{"compound": "GaVO4", "space_group": "R-3", "method": "r²SCAN+rVV10", "formation enthalpy [eV atom⁻¹]": -2.26}
{"compound": "Ba5Nb4O15", "space_group": "P-3m1, no. 164", "method": "HSE06", "net spin moment [μB/atom]": 0.00}
{"compound": "CaAs2O6", "space_group": "P-31m, no. 162", "system": "temperature: 300", "method": "Boltzmann equation in r²SCAN", "average lattice thermal conductivity at 300 K from the Boltzmann transport equation with r2SCAN [W m-1 K-1]": 17.12, "r2SCAN BTE phonon thermal conductivity κph in the direction of poorest heat conduction at 300 K [W m-1 K-1]": 7.82, "highest-to-lowest directional ratio of lattice thermal conductivity κl at 300 K obtained by solving the BTE with r2SCAN force constants": 2.79, "mean fractional phonon linewidth at T = 300 K from r²SCAN Boltzmann transport calculations [%]": 0.85, "wave-like tunneling fraction of the lattice thermal conductivity at 300 K from the Boltzmann transport equation with r2SCAN [%]": 1.91}
{"compound": "CaI2Cl4", "space_group": "Imma, no. 74", "method": "HSEsol", "volume [Å^3/atom]": 34.9}